Computed values

At the HSE06-D3(BJ)//r2SCAN+rVV10 level, the reaction Al* + 3 HCl(g) + THF(g) → Al vacancy holding 3 H + AlCl3(THF)(g) at a top Al atom (originally bonded to 3 O) on adsorbate-free α-Al₂O₃(0001) (1.37 nm² supercell) (remark: not checked against measurements) shows an energy change of the overall reaction per etched atom of -2.79 eV.

At the r2SCAN+rVV10 level, the band of the antisymmetric C-H stretch of CH3 bonded to In (4 modes per cell) at the reacting site after the step O-SiMe3* + InMe3 → O-InMe2* + SiMe4 (earlier: SiMe3(NMe2) binds at O-H and loses NMe2 as HNMe2) on α-cristobalite SiO₂(101) with a single-silanol density of 4.9 nm⁻² (1.6 nm² surface cell) (remark: the product may have lower forms) shows a bond length averaged over the stretching bonds of 1.091 Å and a longitudinal interatomic force constant (Cartesian IFC) of the bond of 31.0 eV/Å².

At the PBEsol on HSE06 geometries level, substitutional titanium on the aluminum site paired with substitutional beryllium on the aluminum site in wurtzite AlN (charge +1, spin 1/2, about Cs symmetry, nucleus: Al with 4 N at 1.87 to 1.89 Å, 1.89 Å from the atom with the most spin) shows a ²⁷Al quadrupolar coupling constant of 4.16 MHz and a site spin magnetisation (Voronoi-cell integration) of 0.001 electrons.

At the DFT (PBEsol) level, polar orthorhombic (Pca21) ZrO₂ with Y on 6.25% of the cation sites and Mo on 3.12% of the cation sites (stress-free, Zr₂₉Y₂MoO₆₄ SQS supercell, one configuration) (remark: not checked against measurements) shows a B_H of 193 GPa and a G_VRH of 98 GPa.

At the r2SCAN with semicore states level, an O atom (bonded to 3 In and 1 Zn at 2.05 to 2.28 Å) in indium zinc oxide (amorphous, 1 In per 2 Zn) (pristine, quenched model 6) (remark: such values missed their lab check; a learned potential made the glass) shows a C_Q(¹⁷O) of -2.76 MHz.

According to DD-r2SCAN, As on Si's site next to Mg on Si's site in 4H-SiC (space group P63mc) (in its lowest form at each charge) (remark: not checked against measurements) has a trace of the relaxation volume tensor for q = +1, E_F at the VBM of 9.2 Å^3, a defect relaxation volume in charge state +1 at E_F = E_CBM of 9.7 Å^3, a slope of defect formation energy vs. (001) biaxial tensile strain, charge state +1, Fermi level at VBM of -237 meV/%, a strain derivative of the defect formation energy for uniaxial stress along [100] (tensile strain positive), charge state +1, E_F at the VBM, minimum over defect orientations of -96 meV/% and a max. dE_f/dε over orientations (uniaxial stress ∥ [100], tensile ε > 0, q = +1, E_F = E_VBM) of -91 meV/%.

According to PBEsol on HSE06 geometries, a substitutional manganese impurity in diamond-cubic Ge (space group Fd-3m) (at the measured lattice, charge -1, spin 2, about Cs symmetry, nucleus: Ge with 4 Ge at 2.43 to 2.46 Å, 4.02 Å from the atom with the most spin, mean of 2 alike) has a site spin magnetisation (Voronoi-cell integration) of 0.017 electrons.

According to DFT (r2SCAN), Ca migration by the vacancy mechanism in V2N (space group P-31m) (on V's site, paired with a vacancy of V) has a QTAIM charge of Ca in the ground-state configuration of 1.23 e, a magnetic moment of Ca in the lowest-energy state of 0 μB, a relaxation volume Ω_rel of the lowest-energy state of 2.1 Å^3, a nearest calcium-nitrogen separation in the lowest-energy state of 2.41 Å and a nearest calcium-vanadium separation in the lowest-energy state of 2.61 Å.